Computed values

Crystal; Symmetry; Case; Theory; Remark; Lowest optical phonon at the zone centre (negative if imaginary) [cm⁻¹]
Ni3Ir2PtCu9; Cm; -; PET-OMat-S (machine-learned potential); -; 62.01
BaIn2O4; R-3m; -; MACE-MPA-0+D3(BJ) (machine-learned potential); -; 46.35
Cr7Ir; P4/mmm; -; PBEsol; doubtful; 136.7
In4GaSb4As; I-4m2; -; MACE-MPA-0 (machine-learned potential); -; 38.00
CaYSe2; R-3m; -; SevenNet-l3i5 (machine-learned potential); -; 119.5
Ta6Pd7; R-3m; -; PBEsol; -; 45.88
SiSn; P63mc; under biaxial strain of +1% in the (0001) plane; GFN1-xTB (tight binding); -; 26.96
La2NiPdZn; Imm2; -; MACE-MPA-0 (machine-learned potential); -; 58.59
Pt5Cu3; Cmmm; -; PBEsol; -; 60.75
Fe5Co2Ni; Cmm2; -; EAM (force field); -; 23.13
Ca2ScSbO6; P4/mmm; -; PET-OMat-S (machine-learned potential); -; -107.0
tristrontium aluminate (Sr3Al2O6); I4/mmm; -; PBEsol; -; 99.23